{"formula": "Ge-doped AlP (F-43m, 7.6×10²⁰ cm⁻³, 3.12% of Al sites substituted)", "case": "periodically doped with neutral impurities, r2SCAN cell parameters from before doping, excluding SOC", "xc": "LAK on r2SCAN geometries", "remark": "not checked against measurements; dopant states pin the Fermi level, so the carrier count is an estimate", "share of the conduction band edge on Ge [%]": 3.8, "spin splitting of the conduction band edge (minority minus majority) [eV]": 0.019}
{"formula": "F-43m phase of AlP with Ge-for-Al substitution at 6.25% of the Al positions (doping level 1.5×10²¹ cm⁻³)", "case": "periodically doped with neutral impurities, r2SCAN cell parameters from before doping, excluding SOC", "xc": "LAK on r2SCAN geometries", "remark": "not checked against measurements; its carriers are neither clearly free nor bound", "share of the conduction band edge on Ge [%]": 6.6, "spin splitting of the conduction band edge (minority minus majority) [eV]": 0.044}
{"formula": "F-43m phase of AlAs with Ge-for-Al substitution at 6.25% of the Al positions (doping level 1.4×10²¹ cm⁻³)", "case": "periodically doped with neutral impurities, r2SCAN cell parameters from before doping, excluding SOC", "xc": "TASK on r2SCAN geometries", "remark": "not checked against measurements", "share of the conduction band edge on Ge [%]": 8.2, "spin splitting of the conduction band edge (minority minus majority) [eV]": 0.067}
{"formula": "Ge-doped InAlP2 (P-4m2, 1.4×10²¹ cm⁻³, 12.5% of Al sites substituted)", "case": "ordered alloy, periodically repeated neutral dopants, lattice constants fixed at the undoped r2SCAN values, no SOC", "xc": "LAK on r2SCAN geometries", "remark": "not checked against measurements", "share of the conduction band edge on Ge [%]": 5.2, "spin splitting of the conduction band edge (minority minus majority) [eV]": 0.028}